Simulation summary

Calculations on Cr(BF4)2 in #15 with r2SCAN+U yield a B_0 of 20 GPa. With DFT-r2SCAN, we obtain for NbCo2Zn in #225 a B_0 of 179 GPa. Calculations on Cu6InSn in Pmm2 with DFT-r2SCAN yield a B_0 of 124 GPa. Calculations on NdMoBO6 in #14 with DFT-r2SCAN yield a B_0 of 85 GPa.